First-principles data

| Formula | Space group | Theory | Result | observed |
|---|---|---|---|---|
| zincblende cadmium sulphide | - | optB86b-vdW | crystal density 4.75 g/cm³; E_compound − E_competing phases -339 meV per atom | density 4.82 g/cm³ (cubic) |
| Hf3Nb2Ga3 | No. 193 | DFT (r2SCAN) | crystal density 10.53 g/cm³; E_compound − E_competing phases -59 meV per atom; E_coh 5.62 eV per atom; Fermi-level density of states 0.36 per eV per atom | - |
| calcium arsenide | No. 167 | DFT (r2SCAN) | crystal density 2.89 g/cm³; E_compound − E_competing phases 45 meV per atom; E_coh 3.73 eV per atom | Ca3As2 (phase not stated): density 3.031 g/cm³ (298 K) |
| SrCa2WN4 | No. 61 | DFT (r2SCAN) | crystal density 5.08 g/cm³; E_compound − E_competing phases -7 meV per atom; E_coh 5.39 eV per atom | - |
| Pb5Bi2S8 | Cmcm | DFT (r2SCAN) | crystal density 7.14 g/cm³; E_compound − E_competing phases 14 meV per atom; E_coh 3.39 eV per atom | - |
| Zr3NbN2 | No. 63 | DFT (r2SCAN) | crystal density 7.07 g/cm³; E_compound − E_competing phases 68 meV per atom; E_coh 6.79 eV per atom; Fermi-level density of states 0.40 per eV per atom | - |
| Pt3Se4 | No. 166 | vdW-DF-cx | crystal density 10.90 g/cm³; E_compound − E_competing phases 11 meV per atom; Fermi-level density of states 0.33 per eV per atom | - |
| Nb3TeBr3Cl4 | No. 156 | r2SCAN+rVV10 | crystal density 4.60 g/cm³; E_compound − E_competing phases 15 meV per atom; E_coh 4.26 eV per atom | - |
| pyrite-type magnesium peroxide | - | DFT (r2SCAN) | crystal density 3.31 g/cm³; E_compound − E_competing phases 121 meV per atom; E_coh 4.33 eV per atom | density 3.3 g/cm³, cohesive energy 303.6 kcal/mol (single crystal, atomization enthalpy at 298.15 K) |
| Na2MnO3 | No. 12 | r2SCAN+U | crystal density 4.00 g/cm³; E_compound − E_competing phases -68 meV per atom | - |
| PrSiI | P-3m1 | rev-vdW-DF2 | crystal density 5.55 g/cm³; E_compound − E_competing phases -25 meV per atom; Fermi-level density of states 0.27 per eV per atom | - |
| YAsTe | No. 62 | r2SCAN+rVV10 | crystal density 6.41 g/cm³; E_compound − E_competing phases -44 meV per atom; E_coh 4.68 eV per atom | - |
| FeCu | No. 123 | DFT (r2SCAN) | crystal density 8.40 g/cm³; E_compound − E_competing phases 130 meV per atom; E_coh 4.15 eV per atom; Fermi-level density of states 0.53 per eV per atom | - |
| HfRh3 | Pm-3m | DFT (r2SCAN) | crystal density 13.51 g/cm³; E_compound − E_competing phases -95 meV per atom; E_coh 6.47 eV per atom; Fermi-level density of states 0.80 per eV per atom | - |
| Hg3Cd8CrTe12 | No. 1 | r2SCANh | crystal density 6.15 g/cm³; E_compound − E_competing phases 37 meV per atom | - |
| Al31Bi | No. 221 | DFT (r2SCAN) | crystal density 3.26 g/cm³; E_compound − E_competing phases 63 meV per atom; Fermi-level density of states 0.36 per eV per atom | - |